Computed values

| formula | functional | result | lab value |
|---|---|---|---|
| I-42d CuInTe2 (001)/P4/nmm SrTiN2 (001) junction | r2SCAN+rVV10 | interfacial work of separation 0.488 J/m²; shortest interfacial contact distance 2.13 Å; dipole potential step across the interface 2.69 eV | - |
| film of P4_2/nmc HfO2 (100) on Fd-3m Ge (111), lattice match 3 | r2SCAN+rVV10 with HSE06 band edges | VBO (HfO2 relative to Ge) -4.09 eV; CBO (HfO2 relative to Ge) 1.54 eV | the interface of Ge with HfO2: valence band offset = 3 eV (Ge's edge is the higher, film, oxide grown by MOCVD, internal photoemission), conduction band offset = 2 eV (HfO2's edge is the higher, film, oxide grown by ALD, internal photoemission) |
| I-42d AgInSe2 (101)/R-3 CaPdF6 (01-12) junction | r2SCAN+rVV10 | interfacial work of separation 0.574 J/m²; shortest interfacial contact distance 2.08 Å; dipole potential step across the interface -0.970 eV | - |
| Fm-3m SrS (100)/P4/nmm BiOF (001) junction | r2SCAN+rVV10 | interfacial work of separation 0.538 J/m²; shortest interfacial contact distance 2.56 Å; dipole potential step across the interface 0.0392 eV | - |